- Ca₂Mg₂OF₆ [Pmmn, no. 59]: DFT (PBEsol) (remark: doubtful: the cell and its end members may not have kept one structure) enthalpy of mixing ΔH_mix from the P42/nmc end members Mg₄OF₆ and Ca₄OF₆ 37.02 meV per atom